DFT results

a 4-atom Ta cluster on bare TaC(100) (lowest form found, unreacted with the surface) was studied in DFT-PBEsol (remark: the same calculation in r2SCAN+rVV10 missed its lab check; the intact adatom is only metastable), where its energy gain per atom on clustering of isolated adatoms (positive if clustering is favourable) equals 1.88 eV.

Within DFT-PBEsol, Mn_6 cluster on β-Si₃N₄(10-10) with 4.5 NH₂ and 4.5 NH groups per nm² (most stable structure located, not reacted with the substrate) (remark: the same calculation in r2SCAN+rVV10 missed its lab check; a cluster changed between flat and heaped in this method; its magnetic state differs between methods; the flat form isn't level) is found to have an energy gain per atom on clustering of isolated adatoms (positive if clustering is favourable) of 1.76 eV, an energy to remove one atom from the cluster as an isolated adatom of 3.77 eV, a binding energy per atom relative to free atoms (positive = bound) of 2.44 eV and an energy required to break up into separate 3- and 3-atom clusters on the surface of 4.58 eV.

Al_6 cluster on the hydroxylated (-111) surface of monoclinic HfO₂ with 2.3 nm⁻² terminal OH and 2.3 nm⁻² bridging OH (most stable structure located, not reacted with the substrate) was studied in HSE06+D3(BJ)//r²SCAN+rVV10 (remark: the same calculation in r2SCAN+rVV10 missed its lab check; rests on an intact structure that is metastable against reacting with the surface), where its energy gain per atom on clustering of isolated adatoms (positive if clustering is favourable) equals 0.45 eV, its binding energy per atom relative to free atoms (positive = bound) equals 2.84 eV and its energy required to break up into separate 4- and 2-atom clusters on the surface equals 1.31 eV.

a 2-atom Fe cluster on the bare GaN(10-10) surface (most stable structure located, not reacted with the substrate) was studied in r²SCAN+rVV10 (remark: this method missed its lab check; the intact adatom is only metastable), where its energy gain per atom on clustering of isolated adatoms (positive if clustering is favourable) equals 0.30 eV and its energy to remove one atom from the cluster as an isolated adatom equals 0.59 eV.